silicon dioxide in Cc, #9 / r2SCAN / Fröhlich coupling constant α for electrons 1.81 / stabilisation energy of the electron polaron 191 meV / polaronic electron mass 0.79 m_0 / effective longitudinal optical phonon frequency 103 meV
Li2C2 in Immm / r2SCAN / Fröhlich coupling constant α for electrons 1.81 / stabilisation energy of the electron polaron 122 meV / polaronic electron mass 0.85 m_0 / αh 3.62 / Eb (hole polaron) 251 meV / polaron effective mass mp* (holes) 5.6 m_0
Ag2PtF6 in R-3, #148 / r2SCAN+rVV10 and r2SCAN / Fröhlich coupling constant α for electrons 7.23 / αh 8.88 / effective longitudinal optical phonon frequency 26 meV
BiPdSbO6 in P312 / r2SCAN / Fröhlich coupling constant α for electrons 1.50 / stabilisation energy of the electron polaron 66 meV / polaronic electron mass 0.81 m_0 / effective longitudinal optical phonon frequency 43 meV
Sr4Sb6O19 in I23 / r2SCAN / Fröhlich coupling constant α for electrons 2.05 / stabilisation energy of the electron polaron 118 meV / polaronic electron mass 0.58 m_0 / αh 15.7 / effective longitudinal optical phonon frequency 56 meV
Cd4Al6O12Te in I-43m / r2SCAN / Fröhlich coupling constant α for electrons 1.71 / stabilisation energy of the electron polaron 86 meV / polaronic electron mass 0.48 m_0 / αh 11.3 / effective longitudinal optical phonon frequency 49 meV
Sr2AlO3F in P4/nmm / r2SCAN / Fröhlich coupling constant α for electrons 2.71 / stabilisation energy of the electron polaron 172 meV / polaronic electron mass 0.97 m_0 / αh 4.90 / Eb (hole polaron) 318 meV / effective longitudinal optical phonon frequency 61 meV
pyrite-type zinc diselenide / r2SCAN / Fröhlich coupling constant α for electrons 0.842 / stabilisation energy of the electron polaron 18 meV / polaronic electron mass 0.51 m_0 / αh 0.974 / Eb (hole polaron) 21 meV / polaron effective mass mp* (holes) 0.55 m_0